{"formula": "H4SnNBr3", "sg": "R3", "xc": "PBEsol", "elastic constant C13 [GPa]": 10.54, "elastic constant C33 [GPa]": 15.29, "elastic constant C44 [GPa]": 7.46, "Poisson's ratio (Hill average)": 0.341, "longitudinal speed of sound in a polycrystal [km/s]": 2.591, "transverse speed of sound in a polycrystal [km/s]": 1.273}
{"formula": "CuAl3As2Se2", "sg": "P-4m2", "xc": "PBEsol", "elastic constant C13 [GPa]": 57.41, "elastic constant C33 [GPa]": 100.1, "elastic constant C44 [GPa]": 42.88, "Poisson's ratio (Hill average)": 0.301, "longitudinal speed of sound in a polycrystal [km/s]": 5.253, "transverse speed of sound in a polycrystal [km/s]": 2.801}
{"formula": "BaSrRhGe", "sg": "R3m", "xc": "PBEsol", "elastic constant C13 [GPa]": 6.02, "elastic constant C33 [GPa]": 25.64, "elastic constant C44 [GPa]": 2.70, "Drude plasma energy (mean over directions) [eV]": 3.109, "Drude plasma energy (in the basal plane) [eV]": 3.718, "Drude plasma energy (along c) [eV]": 1.159}
{"formula": "GaSnO3", "sg": "P-31m", "xc": "PBEsol", "elastic constant C13 [GPa]": 67.15, "elastic constant C33 [GPa]": 131.8, "elastic constant C44 [GPa]": 28.34, "Poisson's ratio (Hill average)": 0.323, "longitudinal speed of sound in a polycrystal [km/s]": 5.618, "transverse speed of sound in a polycrystal [km/s]": 2.874}
{"formula": "TiWP2", "sg": "P-3m1", "xc": "PBEsol", "elastic constant C13 [GPa]": 162.4, "elastic constant C33 [GPa]": 393.4, "elastic constant C44 [GPa]": 227.3, "resistivity times mean free path, ρλ (mean over directions) [10⁻¹⁶ Ω m²]": 18.91, "resistivity times mean free path, ρλ (in the basal plane) [10⁻¹⁶ Ω m²]": 17.44, "resistivity times mean free path, ρλ (along c) [10⁻¹⁶ Ω m²]": 22.72}
{"formula": "ScZrZn2", "sg": "P4/mmm", "xc": "PBEsol", "elastic constant C13 [GPa]": 86.72, "elastic constant C33 [GPa]": 125.0, "elastic constant C44 [GPa]": 74.42, "Drude plasma energy (mean over directions) [eV]": 3.334, "Drude plasma energy (in the basal plane) [eV]": 3.462, "Drude plasma energy (along c) [eV]": 3.062}
{"formula": "K2PbSnCl6", "sg": "R3", "xc": "PBEsol", "elastic constant C13 [GPa]": 18.02, "elastic constant C33 [GPa]": 21.25, "elastic constant C44 [GPa]": 8.14, "Poisson's ratio (Hill average)": 0.382, "longitudinal speed of sound in a polycrystal [km/s]": 2.966, "transverse speed of sound in a polycrystal [km/s]": 1.298}
{"formula": "Ba4N2HBr", "sg": "R-3m", "xc": "PBEsol", "elastic constant C13 [GPa]": 24.13, "elastic constant C33 [GPa]": 65.14, "elastic constant C44 [GPa]": 20.64, "Poisson's ratio (Hill average)": 0.285, "longitudinal speed of sound in a polycrystal [km/s]": 3.497, "transverse speed of sound in a polycrystal [km/s]": 1.916}